First-principles data

- gaseous VO(NH2)⁻, quartet, anion of: amidooxovanadium: ωB97X-D3(BJ) r(V-O) 1.633 angstrom, r(V-N) 1.978 angstrom, N-V-O bond angle 135 deg
- gaseous VO2F, name: fluorodioxovanadium: ωB97X-D3(BJ) distance between the central V atom and a coordinating O atom 1.567 angstrom, r(V-F) 1.765 angstrom, F-V-O bond angle 121 deg, bond angle ∠(O–V–O) 111 deg